DFT results

compound & space group & functional & remark & formation energy [eV per atom] & observed \\
\hline
Fe5 Pd4 Pt1 & No. 123 & PET-OMat-S (machine-learned potential) & - & -0.10 & - \\
ordered Si0.5Ge0.5 & No. 166 & rev-vdW-DF2 & - & 0.43 & - \\
NbWS4 & P-6m2 & DFT-PBE & doubtful: it includes the strain energy of another functional's geometry & -0.93 & - \\
Pb1 Sn1 Te2 & No. 31 & SevenNet-0 (machine-learned potential) & doubtful: it includes the strain energy of another functional's geometry & -0.38 & - \\
Br1 Ca1 Sb1 & No. 69 & DFT-PBE & - & -1.12 & - \\
La1 Lu1 O6 Sc2 & No. 146 & DFT-PBE & doubtful: it includes the strain energy of another functional's geometry & -3.47 & - \\
ordered W0.75Mo0.25Ge0.5Si1.5 & No. 12 & DFT-PBE & - & -0.25 & - \\
Hf1 Mn1 Si2 & No. 31 & PET-OMat-S (machine-learned potential) & - & -0.52 & - \\
ordered NbGa0.75Al0.25 & No. 47 & MACE-MPA-0 (machine-learned potential) & - & -0.27 & - \\
Mg4CdO5 & I4/m & DFT-r2SCAN & - & -2.56 & - \\
CsMn2P2 & I4/mmm & DFT-PBE & doubtful: it includes the strain energy of another functional's geometry & -0.48 & - \\
Ba2FeNbO6 & Amm2 & DFT-PBEsol & doubtful: it includes the strain energy of another functional's geometry & -2.56 & - \\
Pd3 Rh3 V2 & No. 194 & DFT-PBE & - & -0.26 & - \\
Br1 Sb3 Se4 & No. 12 & SevenNet-l3i5 (machine-learned potential) & - & -0.34 & - \\
In2GaN3 & Cc & RPBE & - & -0.05 & - \\
PbHgTe2 & R-3m & DFT-PBEsol & - & -0.18 & - \\
Cd1 Cl1 Hg1 Sb1 & No. 156 & DFT-PBE & - & -0.25 & - \\
Ga2Al3SbAs4 & I-4m2 & DFT (LDA) & doubtful: it includes the strain energy of another functional's geometry & -0.34 & - \\
Hf1 O8 Si3 & No. 42 & rSCAN & doubtful: it includes the strain energy of another functional's geometry & -3.04 & - \\
Li6 Mn5 O10 & No. 1 & PBE+U & - & -2.10 & - \\
ordered Ba0.5Sr0.5TiO3 & No. 225 & DFT-PBEsol & - & -3.20 & - \\
F3 In1 & No. 225 & WC & - & -2.12 & F3 In1 (R-3c): formation enthalpy -1189 kJ/mol, or -3.081 eV/atom \\
ordered PdGe0.125Si0.875 & No. 8 & DFT-r2SCAN & doubtful: it includes the strain energy of another functional's geometry & -0.50 & - \\
Ge1 In2 P1 W2 & No. 38 & PET-OMAD-S (machine-learned potential) & doubtful: it includes the strain energy of another functional's geometry & 0.03 & - \\